Computed values

ilmenite zinc tin trioxide, -1.5% (0001) biaxial strain by SevenNet-l3i5 (machine-learned potential) → mean atomic volume 11.7 Å^3/atom